{"compound": "B-Nb2O5", "space_group": "C2/c", "system": "C on O's site, site 8f at 0.11 0.45 0.97", "method": "r2SCAN with HSE06 band edges", "remark": "further charges may be stable", "unpaired electrons (charge +4)": 0.00, "unpaired electrons (charge +1)": 1, "unpaired electrons (charge -2)": 0.00}
{"compound": "iron dititanate", "space_group": "Cmcm", "system": "(100) surface, terminated by a half layer of FeTi₂O₅, with FeTi₂O₅ beneath", "method": "r2SCAN+U", "tensile surface stress averaged over directions [N/m]": 2.1}
{"compound": "ScFeC2", "space_group": "P4/nmm", "method": "r²SCAN", "volume [Å³/atom]": 10.4}
{"compound": "wurtzite zinc oxide", "space_group": "P6₃mc", "system": "defect pair of a nitrogen substitutional on oxygen and a silver substitutional on zinc (N_O–Ag_Zn)", "method": "PBE0", "transition level above valence band (+3/+2) [eV]": 0.62, "transition level above valence band (+2/0) [eV]": 1.33, "transition level above valence band (0/-1) [eV]": 1.63}
{"compound": "scandium aluminate perovskite", "system": "chlorine substitutional on oxygen (Cl_O), site 4c at 0.46 0.25 0.62", "method": "r2SCAN with HSE06 band edges", "remark": "further charges may be stable", "zero phonon line (hole capture at charge 0) [eV]": 5.64, "relaxation energy (hole capture at charge 0) [eV]": 0.86, "mean phonon energy (hole capture at charge 0) [meV]": 70, "lower bound on the Huang Rhys factor (hole capture at charge 0)": 12.4, "classical barrier to nonradiative capture (hole capture at charge 0) [eV]": 6.62, "emission peak if radiative (hole capture at charge 0) [eV]": 4.77}
{"compound": "ordered MnSb₀.₇₅As₀.₂₅", "space_group": "P6̄m2", "method": "r²SCAN", "net magnetic moment [μB/atom]": 1.87}
{"compound": "BaSrSeS", "space_group": "R3m", "system": "(10-11) surface, ending in half a plane of Ba over Se, from the bulk band edges", "method": "HSE06", "ionization energy [eV]": 4.38}
{"compound": "Ba₃HfSn₂O₉", "space_group": "P3̄m1", "system": "(011̄1) surface, HfSn₂O₆-terminated, with Ba₃O₃ beneath, from the bulk band edges", "method": "HSE06", "electron affinity [eV]": 2.35}
{"compound": "AgCd₂AlTe₄", "space_group": "I4̄2m", "system": "cadmium monovacancy (V_Cd), in the growth that favours it most", "method": "r2SCAN+rVV10 with HSE06 band edges", "remark": "further charges may be stable", "formation energy with Fermi level at valence band top (charge +3) [eV]": 2.43, "formation energy with Fermi level at valence band top (charge +2) [eV]": 2.22, "formation energy with Fermi level at valence band top (charge +1) [eV]": 2.06, "formation energy with Fermi level at valence band top (charge 0) [eV]": 1.88, "formation energy with Fermi level at valence band top (charge -1) [eV]": 2.09, "formation energy with Fermi level at valence band top (charge -2) [eV]": 2.49}
{"compound": "h-boron nitride", "system": "defect pair of a magnesium substitutional on boron and a carbon substitutional on boron (Mg_B–C_B)", "method": "r²SCAN", "binding energy (positive if they attract) (C_B(+1) + Mg_B(0) → C_B–Mg_B(+1)) [eV]": 0.99, "binding energy (positive if they attract) (C_B(+1) + Mg_B(-1) → C_B–Mg_B(0)) [eV]": 1.78}
{"compound": "Sr₂CoScAsO₃", "space_group": "P4/nmm", "system": "Mg as a dilute alloying solute", "method": "r²SCAN", "remark": "it replaces Sc", "heat of solution at saturation [eV]": 0.19, "change of volume [Å³ per solute atom]": -1.0}
{"compound": "Ti₆ZnBi", "space_group": "Pm3̄", "system": "(111) surface, terminated by a half layer of Zn, with 3 Ti beneath", "method": "r²SCAN", "outer atoms move out from slab middle (Zn) [Å]": -0.44}
{"compound": "Al₂TeSe₂", "space_group": "I4₁md", "system": "(110) surface, terminated by a half layer of Se, with Al beneath", "method": "r2SCAN+rVV10", "surface energy [J/m2]": 0.55}
{"compound": "Ruddlesden–Popper Ba₃Hf₂S₇", "space_group": "I4/mmm", "system": "(101) surface, terminated by a half layer of S, with HfS, S and Ba beneath, from the bulk band edges", "method": "r2SCAN+rVV10", "electron affinity [eV]": 4.31}
{"compound": "B2 FeCo", "space_group": "Pm-3m", "system": "dilute Mg solute", "method": "r²SCAN", "remark": "it replaces Fe; with a chemical potential of -0.43 eV for the replaced atom", "heat of solution from its element [eV]": 0.26}
{"compound": "BaCa₂Se₃", "space_group": "P3̄m1", "system": "(101̄1) surface, terminated by a half layer of Ba, with Se beneath", "method": "r2SCAN+rVV10", "outer atoms move out from slab middle (Ba) [Å]": 0.28}
{"compound": "W2O3(PO4)2", "space_group": "Pnma", "system": "Sb on W's site, site 4c at 0.2 0.25 0.6", "method": "r2SCAN with HSE06 band edges", "unpaired electrons (charge +1)": 0.00, "unpaired electrons (charge 0)": 1, "unpaired electrons (charge -1)": 0.00}
{"compound": "In3AlO6", "space_group": "R-3", "system": "(21-34) surface, ending in In2O3 over In2Al2O6, from the bulk band edges", "method": "HSE06", "ionization energy [eV]": 7.01}
{"compound": "calcium selenate", "space_group": "Cmce", "system": "(110) surface, O-terminated, with O and CaSe beneath, from the bulk band edges", "method": "r²SCAN", "ionization energy [eV]": 8.30}
{"compound": "Ti₅Si", "space_group": "R32", "system": "(011̄2) surface, terminated by a half layer of TiSi, with Ti beneath", "method": "r²SCAN", "work function [eV]": 3.85}
{"compound": "K₂Ag₄S₃", "space_group": "C2/m", "system": "iron substitutional on silver (Fe_Ag), site 4i at 0.49 0 0.62", "method": "r2SCAN with HSE06 band edges", "remark": "further charges may be stable", "transition level above valence band (+2/+1) [eV]": 0.44, "transition level below conduction band (+2/+1) [eV]": 0.43}
{"compound": "ordered W₀.₅Mo₀.₅S₂", "space_group": "Cmm2", "system": "hydrogen interstitial (Hᵢ)", "method": "r2SCAN+rVV10 with HSE06 band edges", "unpaired electrons (charge +1)": 0.00, "unpaired electrons (charge 0)": 1, "unpaired electrons (charge -1)": 0.00}
{"compound": "monoclinic ZrO2", "space_group": "P21/c", "system": "Ca on Zr's site next to Sr on Zr's site", "method": "r²SCAN", "remark": "the host may rearrange around Ca_Zr–Sr_Zr(0); the host may rearrange around Ca_Zr(0); the host may rearrange around Sr_Zr(0)", "binding energy (positive if they attract) (Ca_Zr(0) + Sr_Zr(0) → Ca_Zr–Sr_Zr(0)) [eV]": 1.28}
{"compound": "LuB₂C₂", "space_group": "P4/mbm", "system": "(100) surface, Lu-terminated, with B beneath", "method": "r²SCAN", "work function [eV]": 3.11}